DFT results

[PET-MAD] Y6NiAl2 (space group Immm), (100) surface: adsorption energy of intact H2 from a machine-learned potential, with geometries optimized by the same potential = -0.23 eV, dissociative adsorption energy of H2 with fragments on neighboring sites, relaxed and evaluated with a machine-learned potential = -1.30 eV
[PET-MAD] Cs3Au3As2 (space group R-3m), (0001) surface: adsorption energy of intact H2 from a machine-learned potential, with geometries optimized by the same potential = -0.06 eV